- TaIrB2 in P-6m2: PBEsol ΔE_f -0.19 eV/atom
- Cs4NiPdSbP3 in Amm2, temperature: 300: r2SCAN lattice thermal conductivity along the most conductive direction at 300 K (BTE, r2SCAN) 0.34 W m⁻¹ K⁻¹, lattice contribution to the thermal conductivity at 300 K (directional average, single isotope per element, r2SCAN + BTE) 0.28 W m⁻¹ K⁻¹, 4ph scattering rate Γ_4ph normalised by the total rate for heat-carrying modes at 300 K (BTE with r2SCAN force constants) 18.8 %, phonon MFP at 50% of cumulative κ_L at 300 K from the Boltzmann transport equation with r2SCAN 4.8 nm, lattice thermal conductivity along the a axis at 300 K from the Boltzmann transport equation with r2SCAN 0.33 W m⁻¹ K⁻¹, BTE-calculated b-direction phonon thermal conductivity κ_ph at 300 K in r2SCAN 0.34 W m⁻¹ K⁻¹
- GdAu3O6 in P-1: HSE06 calculated electronic band gap 2.13 eV
- Ca4CoHf5Ti5TaO28 in P1: r2SCAN+rVV10 K_0 192 GPa
- Ba2ZrO3(TeO3) in Cm: r2SCAN with independent particles and HSE06's gap, at 589 nm optical birefringence at λ = 589 nm (provided ħω is below the direct bandgap) 0.093, index of refraction at λ = 589 nm (if hν is below the direct bandgap) 2.21
- La2Sn2O5S2 in I4/mmm: HSE06 calculated electronic band gap 1.67 eV
- Mg3ZnO4 in Pm-3m: phonons at Γ and the response to a field (r2SCAN) relative permittivity ε_r (static, AMSET input) 12.3, polar phonon effective energy ħω_eff 80 meV
- MgZn2As2 in P-3m1, temperature: 300: r2SCAN lattice thermal conductivity along the most conductive direction at 300 K (BTE, r2SCAN) 2.74 W m⁻¹ K⁻¹, lattice contribution to the thermal conductivity at 300 K (directional average, single isotope per element, r2SCAN + BTE) 2.44 W m⁻¹ K⁻¹, 4ph scattering rate Γ_4ph normalised by the total rate for heat-carrying modes at 300 K (BTE with r2SCAN force constants) 11.1 %, phonon MFP at 50% of cumulative κ_L at 300 K from the Boltzmann transport equation with r2SCAN 12.0 nm, lattice thermal conductivity along the a axis at 300 K from the Boltzmann transport equation with r2SCAN 2.74 W m⁻¹ K⁻¹, BTE-calculated b-direction phonon thermal conductivity κ_ph at 300 K in r2SCAN 2.74 W m⁻¹ K⁻¹
- MoTc6C in R-3: r2SCAN volume per atom 13.4 Å^3/atom
- CuAmO2 in R-3m: r2SCAN+U calculated smallest direct gap 0.63 eV, calculated band-gap energy (incl. SOC) 0.16 eV
- LaSbSiO6 in P6_322: r2SCAN theoretical density 5.63 g/cm^3, decomposition energy (negative if stable) 28 meV per atom, cohesive energy of the solid 5.83 eV/atom
- Mg14CdMnO16 in P4/mmm: r2SCAN+U maximum local moment m_max 4.17 μB, μ_0M_s 0.00 T, FM stabilisation energy against the most favourable competing order -25 meV per magnetic atom
- MnB4 in P6_3/mmc, (20-21) facet: r2SCAN specific surface energy 2.53 J m-2
- CrVO2ClF in I4/m: r2SCAN+U volume per atom 14.2 Å^3/atom
- CoSbSe in Pbca: HSE06 calculated smallest direct gap 1.12 eV
- BaYbFe6Pt2Sb24 in R-3: r2SCAN ΔE_f -0.22 eV/atom
- β-TeO3, (11-26) facet: r2SCAN specific surface energy 1.34 J m-2
- TiNb3Zn in P4mm: r2SCAN volume per atom 17.0 Å^3/atom
- scheelite-type BaWO4: r2SCAN+U modulus of rigidity 26 GPa, Young's modulus 69 GPa
- BaSrMn2O6 in P6_3/mmc: r2SCAN+U highest zone-centre vibrational wavenumber excluding the longitudinal-optical (LO) shift 771 1/cm, IR intensity ratio I_max/ΣI 35 %, integrated molar absorption coefficient of the strongest IR line 4120 km/mol per formula unit, summed intensity of all IR-active modes per unit volume 97.36 km/mol per Å³, wavenumber of the most intense infrared absorption band 535 1/cm
- KBa2SnBiH2(CN2) in P3m1: HSE06 calculated electronic band gap 1.41 eV
- Pd4Pt16As5Se11 in P1: r2SCAN (remark: with spin-orbit coupling) decomposition energy (negative if stable) 41 meV per atom
- YAlN2 in P3121: a fit to the RPA's screening (on r2SCAN's bands) reciprocal screening length 1.37 Å⁻¹
- Ti2Nb2Zn in I4/mmm: r2SCAN theoretical density 6.87 g/cm^3, decomposition energy (negative if stable) 8 meV per atom, cohesive energy of the solid 4.82 eV/atom, density of states at the Fermi level 1.08 per eV per atom